Simulation summary

compound, symmetry, theory, remark, ΔH_f [eV atom⁻¹]
LiC2S2, C2/m, HSE06, -, -0.11
tetragonal Sc5Co4Pt, P4/mmm, PBEsol, -, -0.53
rhombohedral Na4LiI5, R-3m, LDA, doubtful: it includes the strain energy of another functional's geometry, -1.51
tetragonal ScPd5Al4, P4/mmm, PET-OMat-S (machine-learned potential), -, -0.87
rhombohedral Sn3C, R-3m, r2SCAN, -, 0.73
CaZrIr2, P4/mmm, RPA@PBEsol, doubtful: it includes the strain energy of another functional's geometry, -0.63
NbPtS3Se, P3m1, r²SCAN+SOC, doubtful: it includes the strain energy of another functional's geometry, -0.77
tetragonal ScSi2NbO8, I-4, PBEsol, -, -2.93
hexagonal LaRu, P63/mmc, rSCAN, -, -0.26
rhombohedral In2Al5P3Bi4, R3m, PBEsol, -, -0.02
Ba2HfMnO6, Fm-3m, r2SCAN, not the ground state, -3.10
monoclinic CsTlK2I4, P2/m, LDA, -, -1.53
CsInCl3, Fm-3m, PBEsol+D3(BJ), doubtful: it includes the strain energy of another functional's geometry, -1.60
tetragonal Hf2CuNi3Al2, P-4m2, PBEsol, -, -0.57
W2SiGe3, Amm2, r²SCAN-L, -, 0.11
tetragonal AgCo2Al3, P4/mmm, WC, -, -0.43
rhombohedral CrCu3TeSe3, R3m, MACE-MPA-0 (machine-learned potential), -, -0.26
tetragonal ScZrTe, P4/nmm, r²SCAN+SOC, -, -0.84
monoclinic MgCdZn2TeS3, Cm, PBEsol, -, -0.77
CGe2Si2, R3m, r²SCAN+rVV10, -, 0.39
monoclinic Cd2MgBeS2Se2, Pm, r2SCAN, -, -1.00
orthorhombic InAl2SbAs2, Immm, PBEsol+SOC, doubtful: it includes the strain energy of another functional's geometry, -0.07
rhombohedral Y2ScAlN4, R3m, PBEsol, -, -1.67
hexagonal TaZrVN3, P-6, optB88-vdW, doubtful: it includes the strain energy of another functional's geometry, -1.30